HSE06 on r²SCAN geometries gives an O atom (bonded to 1 In, 1 Ga and 1 Zn; 3.39 Å from the defect) at interstitial H (charge -1; as a hydroxyl; nearest metals Ga at 2.3 Å, Ga at 2.8 Å, In at 3.3 Å, In at 3.3 Å and In at 3.6 Å) in a-InGaZnO4 (cooling rate 270 K/ps) (remark: such values missed their lab check; a learned potential made the glass; metals trap two of the electrons, and in HSE06 such forms are almost never as stable as charge +1) a quadrupole coupling C_Q of ¹⁷O of 4.48 MHz.

PBE0-D3(BJ)//ωB97X-D3(BJ) predicts that the gas-phase ion-pair formation e⁻ + MoCl4(OtBu) → MoCl3(OtBu)⁺ + Cl⁻ + e⁻ (remark: not checked against measurements) has a thermochemical threshold energy at 0 K of 6.62 eV.

DFT (r2SCAN) gives a Zn atom (bonded to 4 O; 3.68 Å from the defect) at interstitial H (charge -1; as H on metal; nearest metals Zn at 1.6 Å, Zn at 1.8 Å, Zn at 1.9 Å, Zn at 3.3 Å and Zn at 3.4 Å) in a-GaZnO (Ga:Zn = 1:5) (remark: not checked against measurements; a learned potential made the glass; usually not the lowest form at this charge; without the cell's charged background, about 0.2 eV higher per unit of positive charge; with the core hole its sign may differ) an initial-state Zn 1s binding-energy shift (relative to its element's mean in the defect-free film) of 0.27 eV and an initial-state Zn 1s binding-energy shift (relative to the same atom without the defect) of 0.04 eV.

transition-state theory on rev-vdW-DF2//r²SCAN+rVV10 gives the reaction C4H10O3P* + H* → BuPO3H2 at a full inhibitor layer of butylphosphonic acid (bound by BuPO3H2 + OH* → PC4H10O3* + H2O; 3.4 per nm²) on a-SiO2 slab with 4.1 surface OH per nm² (1.45 nm² periodic slab model) (remark: r2SCAN+rVV10 missed its lab check on layers' densities and losses; one patch of a glass that a learned potential made; the slab has a lower form) a Arrhenius activation energy of the forward reaction (250 °C) of 2.07 eV and a log10 of the rate constant of the forward reaction in s⁻¹ (250 °C) of -6.2.

ωB97M-V//ωB97X-D3(BJ) predicts that gaseous GaBr3(OMe2) (name: tribromo(dimethyl ether)gallium) has a Br 4p share of the orbital emptied by vertical ionization of 100 % and a root-mean-square radius of the orbital emptied by vertical ionization of 2.3 Å.

scalar-relativistic r²SCAN predicts that an isolated pair of neutral Sr atoms (lowest electronic state found) has an energy of the next electron configuration found above the lowest (1.1 Å apart) of 0.08 eV, an energy of the next electron configuration found above the lowest (1.2 Å apart) of 0.57 eV, an energy of the next electron configuration found above the lowest (1.3 Å apart) of 0.59 eV, an energy of the next electron configuration found above the lowest (1.4 Å apart) of 0.27 eV, an energy of the next electron configuration found above the lowest (1.5 Å apart) of 0.03 eV and an energy of the next electron configuration found above the lowest (1.6 Å apart) of 0.01 eV.

r²SCAN+rVV10 gives a surface O atom (bonded to H and Ga, and to Hf of the adsorbate; accepting an H bond from O; 0.7 Å below the adsorbate-free surface's top heavy atom) beside the adsorbed product of the step O-H* + Hf(NMe2)4 → O-Hf(NMe2)3* + HNMe2 on hydroxylated β-Ga2O3(010), with 5.8 terminal OH and 5.8 bridging OH per nm² (coverage 0.73 per nm²) (remark: the product may have lower forms) a bond length O-H of 0.96 Å, a bond length O-Ga of 2.13 Å, a bond length O-Hf (to the adsorbate) of 2.24 Å and a hydrogen-bond length from H to its acceptor (accepted from O) of 1.63 Å.

DFT (r2SCAN) gives an extra Ru atom in borophosphosilicate glass with three B and two P to 14 Si (charge +1, mean over cells) (remark: the glass is a bond-switching model) a Bader charge of Ru (at the transition state of migration) of 0.82 e, a net spin moment (at the transition state of migration) of 3 μB, a distance from Ru to its nearest atom (at the transition state of migration) of 2.29 Å and a strain energy of the glass (at the transition state of migration) of 0.50 eV.

ωB97M-V//ωB97X-D3(BJ) predicts that the gas-phase dissociation TaF4(OiPr)⁻ → TaF3(OiPr) + F⁻ (remark: not checked against measurements) has a dissociation energy at 0 K of 3.53 eV.

DFT (r2SCAN) predicts that a freestanding 0.62-nm-thick (001)-oriented thin film of Ru2Si (Pnma) (10 atomic planes, both surfaces ending in Si 0.24 Å above the adjacent Ru plane as cut) (remark: this method missed its lab check on elements' work functions) has a work function of 4.50 eV.

HISS predicts that near-interfacial V_O in an amorphous SiO2/InGaZnO4 bilayer, both layers amorphous (1.3 Å into the amorphous SiO2 from interface 2, total charge +1, reaction: among the atoms of Si-H-Si, a step that breaks In-O, Zn-O, Zn-O, O-Si and Si-H and forms In-O, Zn-O, Si-Si and O-H) (remark: one path at one site in one model; an end point may not be fully relaxed; the path dips below its end; the products have a lower arrangement; not checked against measurements) has a reaction energy (final less initial state) of 3.14 eV.

ωB97X-D3(BJ) gives the transition state of the gas-phase protolysis GeCl4 + HI → GeCl3I + HCl (singlet path) a Ge-Cl distance (breaking bond) of 2.37 Å, a Ge-Cl Mayer bond order (breaking bond) of 0.62, a H-I distance (breaking bond) of 1.93 Å, a H-I Mayer bond order (breaking bond) of 0.42, a Ge-I distance (forming bond) of 2.79 Å and a Ge-I Mayer bond order (forming bond) of 0.66.